First-principles data

DFT (LDA) run on Cl2Cs2F2Pb in I4/mmm, tetragonal, (100) face, film thickness 9.7 Å finished: calculated energy band gap = 3.60 eV
MS-B86bl run on Co3FeGe in Cmcm, orthorhombic, (001) face, film thickness 7.9 Å (remark: doubtful: it includes the strain energy of another functional's geometry) finished: specific surface energy = 2.08 J/m2
DFT-PBEsol run on In2MnS6Zr2 in C2/m, monoclinic (remark: not the ground state; without LO-TO splitting) finished: maximum zone-center phonon frequency (no LO-TO splitting) = 311 cm-1
DFT (LDA) run on HfSe4Te in P2/m, monoclinic, atomically thin sheet, thickness 1 layer (remark: doubtful: it includes the strain energy of another functional's geometry) finished: ΔE_f = -0.58 eV per atom
r2SCAN+D3(BJ) run on AuK5O2Te in P4/mmm, tetragonal, neutral vacancy on the potassium sublattice (VK) (10-fold site), periodic cell with 36 atoms finished: calculated maximum gap around the Fermi energy = 1.635 eV, calculated energy gap between occupied and unoccupied states = 0.000 eV
DFT-HSE06 run on F4NbOTl in C2, monoclinic finished: calculated energy band gap = 4.96 eV
r2SCAN+D3(BJ) run on La12Y3In in P4/mmm, neutral La vacancy (site 4 of 5), 32-atom cell, from the pure elements finished: formation energy E_f = 1.70 eV
r2SCAN+rVV10+SOC run on Au2MgSn in P4/mmm, tetragonal finished: near-Fermi-level density of states (DOS, window half-width ≈ 0.4 eV) = 0.307 states/eV per atom
PBEsol+DMFT run on Cl4GeMn in C2/m, monoclinic, neutral chlorine antisite on the germanium site (ClGe), periodic cell with 36 atoms finished: largest lasting magnetic moment of any d shell in the paramagnetic regime = 4.861 Bohr magnetons, largest instantaneous d-shell magnetic moment = 4.875 Bohr magnetons
MACE-MPA-0 (machine-learned potential) run on Cu3AuLi16 in I4/m finished: single-crystal elastic constant C44 = 19.15 GPa, frequency of the highest optical mode at Γ in the computed cell = 376.5 cm-1, mixing energy relative to AuLi4 and CuLi4 in the I4/m structure = 0.026 meV/atom, Poisson's ratio (Hill) = 0.329, longitudinal sound speed in the polycrystalline material = 3.744 km s⁻¹, aggregate shear-wave velocity V_S = 1.889 km s⁻¹
PET-OMAD-S (machine-learned potential) run on Sn2Sb2Te5 in P-3m1, neutral Te vacancy (next to 3 Sb), 36-atom cell, from the pure elements (remark: doubtful: it includes the strain energy of another functional's geometry) finished: formation energy E_f = 1.43 eV
DFT-PBEsol run on WAl, (001) film, about 12 Å thick ({100} on the underlying cubic axes), with Pt for the outermost Al finished: calculated energy band gap = 0.00 eV